Computed values

Calculations on AgMnTe4 (C2/m, #12) with r2SCAN+rVV10 yield an electrons per atom (filled shells, Te 5p) of 4.3 and a band centre from the Fermi level (filled shells, Te 5p) of -3.16 eV. Calculations on ScMgZrAl (F-43m, #216) with r2SCAN yield a mean Bader basin volume (Sc) of 13.4 Å³, a mean Bader basin volume (Mg) of 7.6 Å³, a mean Bader basin volume (Zr) of 25.2 Å³ and a mean Bader basin volume (Al) of 35.2 Å³. With r2SCAN+rVV10, we obtain for Rb3BiSc2Se6 (C2/m, #12) a quadrupole coupling size (Sc) of 2.44 MHz and a highest NQR line (Sc) of 0.521 MHz. Calculations on Ca3AgHf3F20 (P6_3/m, #176) with r2SCAN yield a volume of 15 Å³/atom.